Computed values

With ωB97M-V//r2SCAN+rVV10, we obtain for (dimethylamino)trimethylsilane adsorbed on non-crystalline SiO2 with an areal fluorine density of 4.1 atoms nm⁻² (A = 1.45 nm² per cell) (remark: not checked against measurements; one patch of a glass that a learned potential made; the slab has a lower form) a ΔE_ads for the molecularly adsorbed state (negative = stable) of -0.72 eV.